amorphous In2O3, O atom (bonded to 3 In; 3.05 Å from the defect) at an O vacancy (charge 0; the missing O was bonded to 3 In; nearest metals In at 1.8 Å, In at 2.0 Å, In at 2.6 Å, In at 3.5 Å and In at 3.8 Å) / LAK on r²SCAN geometries (remark: such values missed their lab check; a learned potential made the glass; the structure isn't a minimum in HSE06) / quadrupole coupling C_Q of ¹⁷O: 5.19 MHz
a-Ga-Zn-O (cation ratio Ga:Zn = 1:1), O atom (bonded to 2 Ga and 1 Zn; 3.39 Å from the defect) at an O vacancy (charge +2; the missing O was bonded to 2 Ga and 1 Zn; nearest metals Zn at 2.5 Å, Ga at 2.9 Å, Ga at 2.9 Å, Zn at 2.9 Å and Ga at 3.1 Å) / LAK on r²SCAN geometries (remark: such values missed their lab check; a learned potential made the glass; includes a lasting rearrangement of the glass) / quadrupole coupling C_Q of ¹⁷O: 5.47 MHz
a-In-Ga-O (cation ratio In:Ga = 3:1), O atom (bonded to 2 In and 2 Ga at 1.97 to 2.33 Å), defect-free, quenched sample 6 / HSE06 on r²SCAN geometries (remark: such values missed their lab check; a learned potential made the glass) / quadrupole coupling C_Q of ¹⁷O: 1.12 MHz
a-In-Zn-O (cation ratio In:Zn = 1:2), O atom (bonded to 4 Zn at 1.94 to 2.04 Å), defect-free, quenched sample 7 / HSE06 on r²SCAN geometries (remark: such values missed their lab check; a learned potential made the glass; the sign means little, as η is near 1) / quadrupole coupling C_Q of ¹⁷O: -1.23 MHz